First-principles data

## Sb2S3 (antimony trisulfide) (P2_1/m, monoclinic), sheet, 2-layer
r²SCAN+rVV10 results
CBM depth below vacuum: 3.98 eV

## LiRhSe2 (P-3m1, trigonal)
AM05 results
remark: doubtful: it includes the strain energy of another functional's geometry
ΔHf: -0.74 eV/atom

## Li7AuN2 (Cmmm, orthorhombic), oxygen incorporated on the nitrogen sublattice, site fraction 1/12
SevenNet-0 (machine-learned potential) results
energy of substitution: -3.84 eV

## Cu12Al3Ag (C2/m, monoclinic)
r2SCAN meta-GGA results
volume per atom: 12.3 Å^3/atom

## pyrite-type PdN2 (Pa-3), Zr substituting for Pd, 1 in 16
MS-B86bl results
remark: doubtful: it includes the strain energy of another functional's geometry
energy of substitution: -2.71 eV

## SrSnS2 (Pmn2_1, orthorhombic), (110) surface plane, slab thickness = 11.7 Å
DFT (PBEsol) results
γ_surf: 0.74 J/m2

## Sr2RhAuN (P4/mmm, tetragonal)
v2-sregTM results
density of states within about 0.4 eV of the Fermi energy: 0.390 states/eV per atom

## Pb6SSe4Te (P1, triclinic), neutral antisite sulfur on the lead sublattice (next to 6 Se), 36-site supercell, all Δμ = 0 relative to the elemental phases
HSE06 hybrid DFT results
remark: doubtful: it includes the strain energy of another functional's geometry
formation enthalpy: 3.15 eV

## IrNi5 (Cm, monoclinic)
PET-OMat-S (machine-learned potential) results
volume per atom: 11.6 Å^3/atom

## Cs2SeF4Cl2 (I4/m, tetragonal), (101) surface plane, slab thickness = 11.6 Å
DFT-LDA results
CBM depth below vacuum: 3.25 eV

## LiAlH4 (lithium aluminum hydride) (I4_1/a, tetragonal), zinc incorporated on the aluminum sublattice, x_Zn = 25%
r2SCAN meta-GGA results
length of lattice vector c: 10.63 Å
doped-site bond distance d_avg, averaged over the 4 nearest neighbours: 1.654 Å

## In2CrMnO6 (P1), N substituting for O (site 4 of 6), 1 in 18
r²SCAN+rVV10 results
cell spin magnetic moment: 20 μ_B
largest local magnetic moment (spin contribution): 3.489 μ_B